First-principles data

Calculations on tetragonal Al3 As1 Sb2 in I-4m2, tetragonal ((001) plane strained biaxially by -3.6%, remaining dimensions unchanged) with DFT-PBEsol yield a calculated minimum vertical band gap of 0.909 eV. Calculations on trigonal Cl5 I1 P3 Rh3 in P31m, trigonal with DFT (LDA) (remark: doubtful) yield an average high-frequency dielectric constant of 8.196 and an orientationally averaged refractive index in the long-wavelength limit of 2.863. Calculations on tetragonal lead(II) titanate in P4mm, tetragonal ((110) plane strained biaxially by +1%) with TPSSh yield a calculated energy gap of 2.63 eV. Calculations on Li2InGaSeTe3 in P1 (at 6 GPa) with DFT-PBEsol yield a volume per atom of 21.7 Å³/atom. Calculations on rhombohedral intermetallic LaNiZnAl in R3m, rhombohedral with r2SCAN+rVV10 yield a ρλ figure of merit for basal-plane transport of 13.09 10⁻¹⁶ Ω m² and a c-axis resistivity–mean free path product of 18.27 10⁻¹⁶ Ω m². With r2SCAN+D3(BJ)-ATM, we obtain for ZrNbCGe in P-3m1 a DOS within ~0.2 eV of EF of 0.365 states/eV per atom. With rVV10, we obtain for monoclinic Pt1 S3 Se3 Sn2 in Cm, monoclinic (external pressure of 2 GPa) a min. optical phonon freq. at Γ (imag. as negative) of 56.19 cm^-1. With hybrid DFT (HSE06), we obtain for Rb2AgRhH6 in P-3m1 (remark: without LO-TO splitting) a top zone-centre optical mode of 1854 cm^-1. With r2SCAN+D3(BJ), we obtain for 1T-titanium disulphide in P-3m1, trigonal (uniaxial [11-20] strain of +1%) a mean strain normal to the load axis of -0.190 %. Calculations on tetragonal B1 In2 P3 in I-4m2, tetragonal with DFT-PBEsol yield a modulus of rigidity (Hill average) of 40.31 GPa, a modulus of elasticity (Hill average) of 104.6 GPa, an elastic modulus C11 of 141.4 GPa, an elastic modulus C12 of 40.14 GPa and an elastic modulus C13 of 65.38 GPa. With TM, we obtain for La2CrMoO8 in C2 (+2% uniaxial strain along [001]) a magnetization M of 0.17 μB/atom. Calculations on orthorhombic hafnium titanium oxide HfTi2O in Cmmm, orthorhombic with PBEsol+DMFT yield a largest lasting magnetic moment of any d shell in the paramagnetic regime of 0.076 μB, a largest instantaneous d-shell magnetic moment of 1.589 μB and a quasiparticle mass renormalization of 1.134. Calculations on 4H-Ag in P63/mmc (+1.2% uniaxial strain along [11-20]) with MACE-MPA-0 (machine-learned potential) (remark: without LO-TO splitting) yield a top zone-centre optical mode of 146 cm^-1. Calculations on orthorhombic molybdenum gallium boride MoGaB4 in Immm, orthorhombic with PET-OMat-S (machine-learned potential) yield a volume per atom of 9.0 Å³/atom. Calculations on hexagonal intermetallic Mg5Li in P-62m, hexagonal with PET-OMAD-S (machine-learned potential) yield a volume per atom of 21.8 Å³/atom. Calculations on tetragonal intermetallic Li2AgCu2 in I4/mmm, tetragonal with DFT-PBEsol (remark: doubtful: the cell and its end members may not have kept one structure) yield an excess enthalpy over a mechanical mixture of I4/mmm Ag3Cu2 and I4/mmm Li3Cu2 of -72.63 meV/atom. Calculations on orthorhombic barium strontium cadmium telluride BaSr2CdTe4 in Cmmm, orthorhombic with PET-OMat-S (machine-learned potential) yield a compression modulus of 33 GPa. Calculations on hexagonal intermetallic TaRuCo in P6_3/mmc, hexagonal (external pressure of 3 GPa) with DFT-PBEsol yield a volume per atom of 13.3 Å³/atom. Calculations on tetragonal intermetallic Mg4AuGa in I422, tetragonal with hybrid DFT (HSE06) yield a DOS within ~0.2 eV of EF of 0.278 states/eV per atom. With DFT (r2SCAN), we obtain for orthorhombic intermetallic TaMo2Mn in Immm, orthorhombic a ΔHf of 0.07 eV per atom. Calculations on triclinic Br5 I3 Pt4 in P1, triclinic with DFT (r2SCAN) (remark: doubtful) yield a hole conductivity effective mass (directional harmonic mean) of 2.616 m0. With MACE-MPA-0 (machine-learned potential), we obtain for tetragonal beryllium mercury selenide BeHg4Se5 in I-4, tetragonal (remark: without LO-TO splitting) a top zone-centre optical mode of 433 cm^-1. Calculations on tetragonal intermetallic VPd in P4/nmm, tetragonal with r2SCAN+rVV10 yield a volume per atom of 14.0 Å³/atom. With DFT-PBEsol, we obtain for cubic hafnium zirconium carbide HfZr3C in Pm-3m, cubic a DOS within ~0.2 eV of EF of 1.115 states/eV per atom, a modulus of rigidity (Hill average) of 63.49 GPa, a modulus of elasticity (Hill average) of 165.2 GPa, an elastic modulus C11 of 226.0 GPa, an elastic modulus C12 of 94.68 GPa and an elastic modulus C44 of 62.09 GPa.